Simulation summary

Q: What does LDA give for a neutral Te vacancy in 1T-NiTe2 [P-3m1] (27-atom cell)?
A: The DOS within ~0.4 eV of E_F is 0.565 states/eV per atom.

Task: estimate the LDA result for CoNi2Si6 [P-3m1, #164] (remark: doubtful).
Answer: DOS within ~0.4 eV of E_F 0.233 states/eV per atom